Simulation summary

bare (0001)-oriented β-Si₃N₄ surface, Hf atom (in Cl3Hf; bonded to 3 Cl, and to 3 N of the surface) of the adsorbed product of the step HfCl4 → HfCl3* + Cl*, coverage 0.67 per nm²
functional: r2SCAN ΔSCF on r2SCAN+rVV10 geometries
remark: not checked against measurements; the surface is metastable, as it has a lower form; the product may have lower forms; less sure for a transition metal in a compound
initial-state contribution to the hafnium 4f7/2 chemical shift from hafnium with 4 bonded chlorine neighbours in HfCl₄ vapour: 0.23 eV

monoclinic HfO₂(1̄11) fluorinated to 18.3 F atoms/nm², surface Hf atom (bonded to 4 F and 4 O; 2.2 Å below the adsorbate-free surface's top heavy atom) beside reacted AlMe3 (split into CH3Al (on F) and C2H6 (with no bond to the surface)), coverage 0.76 per nm²
functional: r2SCAN ΔSCF on r2SCAN+rVV10 geometries
remark: its lab check passed, but had no case like this; the surface is metastable, as it has a lower form; other products may be lower; less sure for a transition metal in a compound
Hf 4f7/2 XPS shift due to initial-state effects, measured from the substrate's own peak: 0.81 eV